thermal ALD of CuAl2 on Al/Cu-terminated θ-CuAl2(101) from Cu(dmap)2, then Al(C2H5)3, doses: 10 Pa for 2 s then 100 Pa for 10 s, with 5 s purges, dmap: 1-dimethylamino-2-propoxide
functional: a mean-field microkinetic model on rev-vdW-DF2 (worse than guessing on published processes)
remark: this model missed its lab check; the precursor already loosens a ligand as it lands; the model has no sink for the precursor's carbon, so any that stays limits growth; saturation is unsure, as dense layers rebuild the surface; no growth of CuAl2, with solid C favoured; that may be false, as this functional puts deposition too far uphill
net areal density of Al atoms added per cycle at 100 °C: 0.00 atoms/nm²
net areal density of Cu atoms added per cycle at 100 °C: 0.00 atoms/nm²